Calculations on gallium-site potassium (K(Ga)) in β-Ga2O3 (charge +1, spin 3/2, on the Ga site with 4 O at a mean 1.84 Å, about C1 symmetry, nucleus: K with 6 O at 2.22 to 3.22 Å, part of the defect, 2.22 Å from the atom with the most spin) with r2SCAN on HSE06 geometries (remark: a lower, rearranged state exists; the isotropic part lacks core polarization) yield an isotropic ³⁹K hyperfine coupling a of 8.67 MHz and a b for ³⁹K (A∥ = a + 2b) of 2.05 MHz.